Formula; Space group; Case; Method; Remark; Result; measured
ordered GaP0.5Sb0.5; R3m, No. 160; -; PBEsol; -; DOS at the Fermi level 0.029 states/eV per atom; -
PbS6Ti2Zr; P4/mmm, No. 123; -; PET-OMAD-S (machine-learned potential); -; cell volume per atom 19.5 Å³/atom; -
MgLi; Pm-3m; on the lattice of MgAg; PBEsol; -; "C44 35.54 GPa; Poisson's ratio (Voigt–Reuss–Hill average) 0.261; longitudinal sound velocity v_l (polycrystalline) 6.908 km s⁻¹; polycrystalline transverse sound velocity 3.928 km s⁻¹; Debye temperature from elastic wave velocities 498.7 K"; -
CuGaOTe; P3m1, No. 156; P = 4.5 GPa; SCAN; -; "density of states within about 0.2 eV of the Fermi energy 0.437 states/eV per atom; avg. Fermi velocity v_F 4.926 10⁵ m/s"; -
NbMo; Cmmm; -; r²SCAN; -; "density of states within about 0.2 eV of the Fermi energy 0.620 states/eV per atom; avg. Fermi velocity v_F 7.674 10⁵ m/s; total energy with respect to the Cmm2 structure -15.68 meV/atom"; -
Sr2PbZrO6; Fm-3m; at 7.5 GPa; SevenNet-0 (machine-learned potential); without LO-TO splitting; highest Γ-point phonon frequency 866 cm-1; -
BiDyPt; F-43m, No. 216; under biaxial strain of -0.5% in the (001) plane; AM05+U; doubtful: the cells may be in different spin or electronic states, so their differences needn't come from the stated change; "density of states within about 0.2 eV of the Fermi energy 1.716 states/eV per atom; avg. Fermi velocity v_F 1.130 10⁵ m/s; spin polarization near the Fermi level -82.10 %; maximum spin magnetic moment on a single atom 4.577 μ_B"; -
ordered Hf0.5Zr0.5N; P4/mmm, No. 123; -1.5% uniaxial deformation along [110], cell otherwise fixed; PBE; -; "mean NN distance 2.250 Å; shortest N–neighbor distance in the first coordination shell 2.250 Å; largest N–ligand distance in the first coordination shell 2.284 Å"; -
Cd3SeTe2; Cm, No. 8; -; PBE; -; direction-averaged hole mass m_h (harmonic mean) 0.148 mₑ; -
Al2CaS4; -; 2D sheet; PBEsol; -; E_vac − E_VBM 5.35 eV; -
N2SiZn; R-3m, No. 166; -; PBEsol; -; "G_H 131.0 GPa; isotropic Young's modulus in the Voigt–Reuss–Hill (VRH) scheme 335.2 GPa; C11 547.2 GPa; C12 135.1 GPa; C13 105.0 GPa"; -
Cu6Hg3As4S12; R3; -; PBEsol; without LO-TO splitting; highest Γ-point phonon frequency 367 cm-1; -
Pd2CoNiO4; C2/m; -; r²SCAN; doubtful: it includes the strain energy of another functional's geometry; enthalpy of formation -0.98 eV/atom; -
GeSe; Fm-3m, No. 225; fixed SnSe cell; PBEsol; doubtful: the gap is so narrow that the bands may be inverted; conduction-band effective mass 0.12 mₑ; -
Al4Bi2O9; Pbam, No. 55; -; HSE06@PBE; -; theoretical energy band gap 3.99 eV; -
InTe3Tl; R3m, No. 160; -; PBE; -; density of states within about 0.2 eV of the Fermi energy 0.499 states/eV per atom; -
ordered GaP0.25As0.25Sb0.5; I-4, No. 82; -; LDA; -; "C13 48.82 GPa; C33 104.6 GPa; C44 52.34 GPa; Poisson's ratio (Voigt–Reuss–Hill average) 0.248; Vickers hardness predicted by an empirical model 6.185 GPa; longitudinal sound velocity v_l (polycrystalline) 4.747 km s⁻¹"; -
Co3Ge2SiTi3; P-6, No. 174; -; PBEsol; -; cell volume per atom 13.1 Å³/atom; -
ordered Si0.5Ge2.5N4; I-4, No. 82; under biaxial strain of +0.75% in the (001) plane; PBE0; -; theoretical energy band gap 4.29 eV; -
BaSe3V; P63/mmc, No. 194; in the ferromagnetic phase; LDA; -; "density of states within about 0.2 eV of the Fermi energy 0.841 states/eV per atom; spin polarization near the Fermi level 68.35 %; maximum spin magnetic moment on a single atom 0.846 μ_B"; -
ordered Cd0.75Zn0.25Se; P3m1, No. 156; -; Stillinger-Weber (force field); without LO-TO splitting; highest Γ-point phonon frequency 311 cm-1; -
CoNi2Pd3; Amm2, No. 38; under biaxial strain of +3% in the (001) plane; PBEsol; -; cell volume per atom 13.2 Å³/atom; -
MnO2Zn; P3m1, No. 156; +1.6% uniaxial deformation along [1-100], cell otherwise fixed; rigid-ion Morse (force field); not the ground state; "strain energy 1.559 meV/atom; tension-positive uniaxial stress 2.440 GPa"; -
PbTe; P63/mmc, No. 194; -; GLLB-SC; -; theoretical energy band gap 2.02 eV; PbTe (Fm-3m): band gap 0.3 eV (298 K)